First-principles data

## IrH2F6 [P21/c]
r2SCAN+rVV10 results
magnitude of the spin contribution to the iridium magnetic moment in the presence of SOC: 0.24 Bohr magnetons
total spin magnetic moment with spin-orbit coupling: 0.23 μB per formula unit

## tetragonal TiMn2Al5 [I4/mmm]
r2SCAN with spin–orbit coupling results
orbital contribution to the Mn magnetic moment with spins oriented along the c axis: 0.017 Bohr magnetons
Mn orbital moment for magnetization along the a axis: 0.018 Bohr magnetons

## interface between MoN and GaSb(110)
r²SCAN results
specific interfacial energy: 1.27 J/m2

## rhombohedral Zr3Co8Zn [R3m]
r2SCAN with spin–orbit coupling results
MAE/V: 0.20 MJ/m³
E_MCA: 0.025 meV per magnetic atom
magnetic anisotropy field HK: 0.75 T

## monoclinic Cu2AuCl6 [C2/c]
r2SCAN+U+rVV10 results
electric field gradient (EFG) Vzz at gold nuclei: -2.98 ×10²¹ V/m²
asymmetry parameter of the electric field gradient at Au: 0.23

## tetragonal Co2NiInC [P4/mmm]
r2SCAN with spin–orbit coupling results
orbital contribution to the Co magnetic moment with spins oriented along the c axis: 0.042 Bohr magnetons

## tetragonal Y8AuGe5 [I-4], Mössbauer hyperfine parameters of 197Au
r²SCAN results
nuclear quadrupole splitting of Au: -4.22 mm/s
electric field gradient (EFG) Vzz at gold nuclei: -39.8 ×10²¹ V/m²
asymmetry parameter of the electric field gradient at Au: 0.00

## orthorhombic Sr3Pt2Sn7 [Cmmm]
r²SCAN results
electric field gradient (EFG) Vzz at platinum nuclei: -4.16 ×10²¹ V/m²
asymmetry parameter of the electric field gradient at Pt: 0.14

## TaN(11-20) [P-62m] on tetragonal KGa3(112)
r2SCAN+rVV10 results
interface dipole potential: 1.54 eV

## 6H-Ba3InRu2O9
r2SCAN with spin–orbit coupling results
orbital contribution to the Ru magnetic moment with spins oriented along the c axis: -0.015 Bohr magnetons
Ru orbital moment for magnetization along the a axis: 0.018 Bohr magnetons

## tetragonal Sr5Sn2As [I4/mcm]
r²SCAN results
smallest tin–tin separation d_min: 2.94 Å
closest Sr–Sn contact distance: 3.38 Å
closest Sr–As contact distance: 3.53 Å

## YF3 [Pnma], Co migration by the interstitial mechanism, orthorhombic, charge +3
r²SCAN results
remark: only the highest hops were relaxed with spin polarisation; At the saddle of hop 3 the triplet is lower still, by 0.06 eV, so the defect may change its spin there; At the saddle of hop 2 the triplet is lower still, by 0.12 eV, so the defect may change its spin there; If the spin changes on the way, to 4 unpaired electrons, the barrier in r2SCAN could be as low as 2.11 eV
migration energy along at least the [0 1 0] direction: 2.52 eV

## rhombohedral MgCd4S5 [R3m]
r2SCAN with spin–orbit coupling results
intrinsic charge-carrier density (ni, 900 K): 5.2e+14 cm⁻³

## tetragonal HfPt5Au2 [I4/mmm]
r²SCAN results
magnitude of the Au quadrupole coupling constant: 31.3 MHz
highest nuclear quadrupole resonance frequency of gold: 15.6 MHz

## monoclinic V2O3(SeO4)2 [C2/c], point defect Nb_V, in equilibrium with the phases into which the crystal would decompose
r2SCAN with HSE06 band edges results
defect formation energy ΔHD,q (q = +1, EF = EV): -0.56 eV
defect formation energy ΔHD,q (q = 0, EF = EV): 0.30 eV

## cassiterite (SnO2), point defect Ti_i, in the growth that favours it most
r2SCAN with HSE06 band edges results
remark: further charges may be stable
defect formation energy at mid-gap: -0.20 eV

## cubic Ba2CaAuO6 [Fm-3m]
HSE results
size of the largest magnetic moment inside any oxygen atomic sphere: 0.54 Bohr magnetons
size of the largest magnetic moment inside any gold atomic sphere: 0.12 Bohr magnetons

## trigonal W3Se2S4 [P3m1], positive charge carriers (holes)
r2SCAN with spin–orbit coupling results
remark: The undoped crystal's own electrons and holes change the coefficient by 10 μV/K or more up to 10¹⁹ per cm³ at 900 K, and the second set's often at heavier doping and lower temperature too. Those values hang on the gap, and on giving electrons and holes the same relaxation time. r2SCAN usually makes a gap too narrow. HSE06 gives these bands a gap of 1.06 eV
maximum S²σ/τ at room temperature: 2.7 ×10¹⁰ W/(m K² s)
maximum S²σ/τ at 600 K: 7.3 ×10¹⁰ W/(m K² s)
maximum S²σ/τ at 900 K: 16 ×10¹⁰ W/(m K² s)

## cubic Cu3NbS4(110) on cubic GaN(110)
r2SCAN+rVV10 results
work of separation: 0.84 J/m2
interface dipole potential: 1.47 eV

## trigonal SrLa2C [P-3m1]
r²SCAN results
plasma frequency: 2.39 eV
Fermi velocity vF (rms): 2.90 ×10⁵ m/s
figure of merit ρ0λ: 25.8 ×10⁻¹⁶ Ω m²
minimum plasma energy ħω_p: 2.07 eV
ħω_p (max): 2.53 eV
ρ0λ along the best axis: 23.4 ×10⁻¹⁶ Ω m²

## cubic CoIrGaAl [F-43m]
r2SCAN with spin–orbit coupling results
orbital contribution to the Co magnetic moment with spins oriented along the c axis: 0.002 Bohr magnetons
orbital contribution to the Ir magnetic moment with spins oriented along the c axis: 0.008 Bohr magnetons
Co orbital moment for magnetization along the a axis: 0.038 Bohr magnetons
Ir orbital moment for magnetization along the a axis: 0.011 Bohr magnetons

## diamond-cubic Ge [Fd-3m], Ga_Ge–In_Ge
HSE results
remark: shallow levels aren't counted
q_max (most positive stable charge): 0 e
most negative thermodynamically stable charge state: -2 e

## diamond cubic Si [Fd-3m], interstitial As
HSE results
donor level (+/0) above Ev: 0.48 eV
donor level (+/0) below Ec: 0.67 eV
acceptor level (0/−) above Ev: 0.87 eV
acceptor level (0/−) below Ec: 0.28 eV

## monolayer BiTeBr stacked on monolayer PtSe2
r2SCAN+rVV10 with HSE06 band edges results
CBO (BiTeBr − PtSe2): -1.540 eV